Computed values

1. ZrF$_{3}$–OZr(OH)$_{3}$ + H2O (aqueous Zr–O cleavage, ZrO$_{2}$ cluster model), pure-water hydrolysis, 3 explicit water molecules added: r²SCAN-D4/SMD//B3LYP-D4 (remark: this method missed its lab check; the metal has fewer neighbors than in many solids, so may react far more easily than its film; the metal may hold too few waters; ωB97M-V's barriers on metals are below measured ones; forms with a further bridge, which can be much lower, were left out) activation free energy at 25 °C (largest rise from the reactants or any earlier minimum) 42.8 kJ mol⁻¹, log10 of the Eyring rate constant per bond (s⁻¹) in pure water at 25 °C 5.3
2. the aqueous cleavage of the Si-N bond of Si(OSiH3)(NH2)2-NHSiH3 (a cluster model of silicon oxynitride) by HF, 3 further explicit waters, etchant at 1 mol/L, associative path: LC-ωPBE-D3(BJ)/SMD//B3LYP-D4 (remark: this method missed its lab check; probably overstates the barrier, as another protonated group would leave first; ωB97M-V's Si-N barriers are far below those from measured etch rates) activation free energy at 25 °C (largest rise from the reactants or any earlier minimum) 61.8 kJ mol⁻¹, log10 of the Eyring rate constant per bond (s⁻¹) at 25 °C and 1 M etchant 2.0
3. breaking of the Si-O bond in a cluster model of SiO$_{2}$, Si(OSiH$_{3}$)F$_{2}$-OSiH$_{3}$, on reaction with HF in the aqueous phase, no further explicit waters, etchant at 1 mol/L, associative path: ωB97M-V/C-PCM//B3LYP-D4 (remark: this method missed its lab check) activation free energy at 25 °C (largest rise from the reactants or any earlier minimum) 111.6 kJ mol⁻¹, log10 of the Eyring rate constant per bond (s⁻¹) at 25 °C and 1 M etchant -6.8
4. Si–N bond cleavage by aqueous H$_{2}$PO$_{4}$⁻ in the silicon nitride cluster model Si(OH)$_{3}$-NH$_{2}$, extra explicit waters: 3, etchant: 1 M, mechanism: associative: PBE0-D3(BJ)/SMD//B3LYP-D4 (remark: this method missed its lab check; ωB97M-V's Si-N barriers are far below those from measured etch rates) activation free energy at 25 °C (largest rise from the reactants or any earlier minimum) 28.8 kJ mol⁻¹, log10 of the Eyring rate constant per bond (s⁻¹) at 25 °C and 1 M etchant 7.7